Simulation summary

r²SCAN gives BaSr2BPO3 (space group P63mc) an electron effective mass of 2.05 electron masses.
GGA-PBEsol predicts that NaK₂SbO₄ (space group No. 82) has an electron effective mass of 0.48 electron masses.
LMBJ gives Ga₂S₂Te (space group No. 9) an electron effective mass of 0.39 electron masses.
GGA-PBEsol gives OsSi₄As₄ (space group No. 1) (remark: doubtful) an electron effective mass of 0.37 electron masses.
LDA+SOC gives MgCaAsH (space group No. 129) an electron effective mass of 0.37 electron masses.
SG4 predicts that In₂SrS₂Se₂ (space group No. 66) has an electron effective mass of 0.23 electron masses.
HSE predicts that AlGa₄Sb₄As (space group No. 119) has an electron effective mass of 0.06 electron masses.
optB86b-vdW gives AgPbCl3 (space group Pm) an electron effective mass of 0.84 electron masses.